First-principles data

Within r2SCAN meta-GGA, Y₆C₃OS₂ in C2/m is found to have a mean atomic volume of 17.9 Å^3/atom.

Within r²SCAN+U, NiGa2MoO6 in C2/c is found to have a mean atomic volume of 11.2 Å^3/atom.

BaPtSb2 in P2/m was studied in r²SCAN+rVV10, where its mean atomic volume equals 29.0 Å^3/atom.

ScCu₄Zn₂ in I4/mmm was studied in r2SCAN meta-GGA, where its mean atomic volume equals 13.6 Å^3/atom.

Nb₂W₅ in R3̄m was studied in r2SCAN meta-GGA, where its mean atomic volume equals 16.4 Å^3/atom.

K₂NiBr₅ in P4/mmm was studied in r²SCAN+U+rVV10, where its mean atomic volume equals 30.9 Å^3/atom.

Within r²SCAN+rVV10, Na2TlNpCl6 in R3 is found to have a mean atomic volume of 28.3 Å^3/atom.

Within r²SCAN+rVV10, Ag₅Te₂Se in C2/c is found to have a mean atomic volume of 25.2 Å^3/atom.